Computed values

[scalar-relativistic ωB97M-V] isolated neutral Ne–Ru atom pair, energies in the center-of-mass system, collision at zero impact parameter, lowest state found (remark: not checked against measurements): r_min at 1000 eV = 0.4789 Å, r_min at 3000 eV = 0.3133 Å
[scalar-relativistic PBE0] isolated neutral B–Xe atom pair, energies in the center-of-mass system, collision at zero impact parameter, lowest state found (remark: not checked against measurements): r_min at 1 eV = 2.110 Å, r_min at 3 eV = 1.813 Å, r_min at 10 eV = 1.489 Å, r_min at 30 eV = 1.210 Å, r_min at 100 eV = 0.895 Å, r_min at 300 eV = 0.638 Å
[scalar-relativistic MP2] an isolated pair of neutral Br and Sb atoms, lowest electronic state found, head-on collision, by centre-of-mass energy (remark: not checked against measurements): r_min at 1 eV = 1.965 Å, r_min at 3 eV = 1.881 Å, r_min at 10 eV = 1.706 Å, r_min at 30 eV = 1.478 Å, r_min at 100 eV = 1.182 Å, r_min at 300 eV = 0.924 Å
[scalar-relativistic ωB97M-V] isolated neutral S–Mn atom pair, energies in the center-of-mass system, collision at zero impact parameter, lowest state found (remark: not checked against measurements): r_min at 1 eV = 1.610 Å, r_min at 3 eV = 1.536 Å, r_min at 10 eV = 1.375 Å, r_min at 30 eV = 1.159 Å, r_min at 100 eV = 0.898 Å, r_min at 300 eV = 0.690 Å
[scalar-relativistic PBE0] an isolated pair of neutral F and Ge atoms, lowest electronic state found, head-on collision, by centre-of-mass energy (remark: not checked against measurements): r_min at 1 eV = 1.307 Å, r_min at 3 eV = 1.266 Å, r_min at 10 eV = 1.170 Å, r_min at 30 eV = 1.029 Å, r_min at 100 eV = 0.830 Å, r_min at 300 eV = 0.615 Å
[scalar-relativistic LDA] isolated neutral Ar–Mo atom pair, energies in the center-of-mass system, collision at zero impact parameter, lowest state found (remark: not checked against measurements): r_min at 1000 eV = 0.556 Å, r_min at 3000 eV = 0.3803 Å
[scalar-relativistic r2SCAN] isolated neutral N–Pd atom pair, energies in the center-of-mass system, collision at zero impact parameter, lowest state found (remark: not checked against measurements): r_min at 1 eV = 1.391 Å, r_min at 3 eV = 1.330 Å, r_min at 10 eV = 1.201 Å, r_min at 30 eV = 1.031 Å, r_min at 100 eV = 0.817 Å, r_min at 300 eV = 0.631 Å
[scalar-relativistic LDA] an isolated pair of neutral La and W atoms, lowest electronic state found, head-on collision, by centre-of-mass energy (remark: not checked against measurements): r_min at 300 eV = 1.000 Å, r_min at 1000 eV = 0.756 Å, r_min at 3000 eV = 0.559 Å